1. AlInSi2Se6 in P1: HSE calculated band gap 3.10 eV
2. CoBiBa2O6 in I4/mmm: HSE average volume per atom 14.0 Å3/atom
3. Be2Ni4CrV in P4/mmm: r²SCAN calculated band gap 0.00 eV
4. ZnRb4Sb2 in R-3m: GGA-PBE net spin moment 0.00 Bohr magnetons per atom